Computed values

With r2SCAN+rVV10, we obtain for MoOCl4/a-SiO2 with 4.1 surface OH groups per nm² (non-dissociative adsorption, θ = 0.69 nm⁻²) (remark: one small patch, and a learned potential made the glass; the surface is metastable, as it has a lower form) a closest bonding distance of adsorbate Mo to surface O of 2.42 Å, a closest H···Cl hydrogen-bonding contact, surface O-H as donor of 2.36 Å, a largest-magnitude change in Mo-Cl bond length on adsorption (signed) of 0.100 Å and a largest-magnitude change in Mo-O bond length on adsorption (signed) of 0.001 Å.